TaWS2Se2 (P3m1), neutral interstitial S (S_i), periodic cell with 24 atoms by rev-vdW-DF2 → DOS near E_F (about ±0.4 eV) 0.300 states/eV per atom
Nb2Mo4IrPt (Pm), neutral Nb vacancy (site 1 of 2), 32-atom cell by DFT-LDA → DOS near E_F (about ±0.4 eV) 0.974 states/eV per atom
V2Pt5NiSi8 (Pm) by r2SCAN meta-GGA → DOS near E_F (about ±0.4 eV) 0.318 states/eV per atom, spin polarization around the Fermi energy -13.66 %, maximum local spin moment 1.518 Bohr magnetons
Pt2Ni2GeSi3 (Pm) by DFT (PBEsol) → DOS near E_F (about ±0.4 eV) 0.259 states/eV per atom
ZrTiSi4 (Amm2) by DFT (PBE) → DOS near E_F (about ±0.4 eV) 0.280 states/eV per atom
Zr6Co4GeSi5 (Cm), neutral interstitial Si (Si_i), periodic cell with 48 atoms by DFT (PBEsol) → DOS near E_F (about ±0.4 eV) 0.694 states/eV per atom
Ti5NbRu6 (I4/mmm), Hf replacing Ti (Hf_Ti) (site 3 of 3), with 10% hafnium by TPSS → DOS near E_F (about ±0.4 eV) 0.530 states/eV per atom
VN (P63/mmc), neutral vacant vanadium site (Va_V) (site 1 of 2), periodic cell with 32 atoms by DFT (PBE) → DOS near E_F (about ±0.4 eV) 0.553 states/eV per atom